clean silicon (100) surface with p(2×2) ordering of buckled dimers, PCl3 adsorbed, 1.18 nm² supercell, gas pressure 10 Pa | transition-state theory on r2SCAN+rVV10 | log10 of the fractional coverage of physisorbed or chemisorbed intact molecules in equilibrium with the gas at 250 °C, not counting reactions: -3.1
oxygen-vacancy–hydrogen complex near the amorphous SiO2/amorphous InGaZnO4 interface (model no. 2), within non-crystalline InGaZnO4, 0.5 Å from interface no. 1 | HISS (remark: one site in one model; includes a wider rearrangement of the stack; a lower structure may be missing; the passivant doesn't stay bonded at the defect; not checked against measurements) | passivation reaction energy at the midgap Fermi level of amorphous InGaZnO4, chemical potential set by H2 molecules (negative if exothermic): -1.69 eV
pseudomorphic Hf on TiN(111) with 1 ML O in place of the next N layer | r2SCAN+rVV10 | film strain from lattice mismatch, own HCP (0001) reference (+ = tensile, − = compressive): -6.3 %
CHOH adsorbed on Rh(211) | RPBE//rev-vdW-DF2 (remark: the same calculation in rev-vdW-DF2 missed its lab check; some starts fell apart, so it may be short-lived) | ΔE_form with CH4, H2O and H2 gases as the energy reference: 1.40 eV
clean InN(11-20), reaction Zn (adatom) + In (top layer) → Zn (top layer) + In (adatom) (an adatom's exchange into the top layer), 1.40 nm² cell | HSE06-D3(BJ)//r2SCAN+rVV10 (remark: not checked against measurements) | reaction energy: -0.41 eV
Ga dangling bond with two As and one O back-bond near the Al2O3/cation-terminated In0.5Ga0.5As(001) interface, 0.5 Å into the In0.5Ga0.5As from interface 2, the lower cation-terminated (001) face of In0.5Ga0.5As against Al2O3, total charge 0, reaction: Ga-H → bare Ga + H in a nearby bond | RPBE (remark: one path at one site in one model; the bonds that change differ from those named; not checked against measurements) | activation barrier in the forward direction: 0.95 eV
low-cristobalite SiO2(101) with 4.9 single silanol groups per square nanometre, reaction O-H* + AlMe3 → O-AlMe2* + CH4 (first ligand exchange), in-plane supercell area 1.63 nm² | r2SCAN+rVV10 | ZPE(TS) − ZPE(adsorbed state): -0.11 eV | change in the transition-state energy on including ZPE, versus separated reactants: -0.02 eV | ΔZPE_ads before reaction: 0.09 eV | change in zero-point energy from the separated reactants to the separated products: 0.06 eV
anatase TiO2(001) hydroxylated to 4.7 terminal OH groups/nm², C atom (in C9H21O3Ti; bonded to H, O and 2 C; one of 3 alike) of the adsorbed product of the step O-H* + Ti(OiPr)4 → O-Ti(OiPr)3* + iPrOH, adsorption density 0.78 nm⁻² | r2SCAN+rVV10 (remark: the real surface's full reconstruction is left out; the product may have lower forms) | C–H bond length: 1.10 angstrom | C–O bond length: 1.44 angstrom | d(C–C): 1.52 angstrom | height above the topmost non-hydrogen atom of the adsorbate-free surface: 1.8 angstrom
Zr replacing Ga at the 180° (10-10) DW in wurtzite-phase GaN, zigzag IDB* wall, defect charge q = +1, A_wall = 99 Å² per defect, flat-wall switching path | HSE06 on r2SCAN+rVV10 geometries (remark: not checked against measurements) | activation energy for motion of an equal area of pristine domain wall: 3.425 eV
YRh3 (P63/mmc, hexagonal), at the r2SCAN equilibrium geometry | r2SCAN with spin–orbit coupling + Boltzmann transport with a constant mean free path (remark: the same calculation in r2SCAN missed its lab check) | initial slope dρ_H/dB of the ordinary Hall resistivity for B ∥ a at 295 K (negative if electron-like): -1.61 ×10⁻¹⁰ m³/C | RH (ordinary, B → 0, B ∥ c, T = 295 K, negative if electron-like): 2.80 ×10⁻¹⁰ m³/C | direction-averaged ordinary low-field Hall coefficient RH at 295 K (negative for electrons): -0.141 ×10⁻¹⁰ m³/C
surface reaction Al(CH3CH(CH2)CH3)2(ads) + TaI5(ads) → Al(CH3CH(CH2)CH3)2I(ads) + TaI4(ads) on Al-terminated Al3Ta(110) | r2SCAN+rVV10//rev-vdW-DF2 (remark: this method puts whole depositions too far uphill) | reaction energy at infinite separation of the adsorbed species: -1.38 eV
amorphous Ga2O3, O atom (bonded to 3 Ga; 3.51 Å from the defect) at an O vacancy holding two H (charge 0; as two H on metals; the missing O was bonded to 4 Ga; nearest metals Ga at 1.8 Å, Ga at 2.1 Å, Ga at 2.2 Å, Ga at 2.3 Å and Ga at 3.2 Å) | r2SCAN (remark: not checked against measurements; a learned potential made the glass; with the core hole its sign may differ) | initial-state ΔBE(O 1s) vs. the O mean in the defect-free film: 0.28 eV | initial-state ΔBE(O 1s) vs. the same atom without the defect: 0.08 eV